First-principles data

| Compound | Symmetry | System | Method | Remark | Surface formation energy [J/m²] |
|---|---|---|---|---|---|
| tetragonal tantalum nitride(110) surface | I41md | 9.2 Å slab | MS0 | doubtful: it includes the strain energy of another functional's geometry | 3.05 |
| tetragonal Mg2PdSn2(101) surface | I41/amd | 9.1 Å slab | DFT-LDA | doubtful: it includes the strain energy of another functional's geometry | 0.78 |
| tetragonal Y2Rh2Au(101) surface | P4/mbm | 10.1 Å slab | HSE06 hybrid DFT | doubtful: it includes the strain energy of another functional's geometry | 1.39 |
| tetragonal NbNi(110) surface | P4/mmm | 5.7 Å slab | DFT (PBEsol) | - | 2.47 |
| cubic ScZrRh2(110) surface | Fm-3m | 11.4 Å slab | r2SCAN meta-GGA | - | 1.51 |
| orthorhombic RbCu2I3(100) surface | Pnma | 13.9 Å slab | PBEsol+D3(BJ) | doubtful: it includes the strain energy of another functional's geometry | 0.20 |
| RbScHgBr6 | P312 | (11-20) surface, 14.1 Å film | HSEsol | doubtful: it includes the strain energy of another functional's geometry | 0.11 |
| In2PAs | P-6m2 | (11-20) surface, 7.7 Å film | PBEsol+D3(BJ) | doubtful: it includes the strain energy of another functional's geometry | 0.89 |
| cubic HfNi2Ga(110) surface | Fm-3m | 6.4 Å slab | r2SCAN meta-GGA | - | 1.81 |
| orthorhombic BaNiGe(100) surface | Pnma | 11.7 Å slab | PET-MAD-S 1.6 (machine-learned potential) | - | 0.73 |
| trigonal ordered Ge0.5Si2.5C(11-20) surface | P3m1 | 6.7 Å slab | DFT (PBEsol) | - | 0.72 |
| hexagonal MnAu3(0001) surface | P63/mmc | 9.4 Å slab | HSE06 hybrid DFT | not the ground state; doubtful: it includes the strain energy of another functional's geometry | 0.87 |
| MgLaRhGe2 | I-4m2 | (100) surface, 6.2 Å film | r2SCAN meta-GGA | - | 1.41 |
| orthorhombic TaCo6Al5(010) surface | Cmmm | 6.1 Å slab | MACE-MPA-0 (machine-learned potential) | - | 1.85 |
| tetragonal VRh8(110) surface | I4/mmm | 11.3 Å slab | WC | doubtful: it includes the strain energy of another functional's geometry | 2.71 |
| HgPb2Br4 | C2/m | (110) surface, 8.4 Å film | HSE06 hybrid DFT | doubtful: it includes the strain energy of another functional's geometry | 0.09 |